DFT results

HSE06 gives thulium sesquisulfide in Pnma (remark: 4f moments left out) a magnetization M of 0.00 Bohr magnetons per atom.